Computed values

(30-32)-oriented B2 Be3 Co3 Si1 surface (#189), no spin by GGA-PBEsol -> work function φ 4.9 eV
(010)-oriented Cs1 Cu1 Pr1 Te3 surface (#63) by r2SCAN+rVV10 -> work function φ 2.9 eV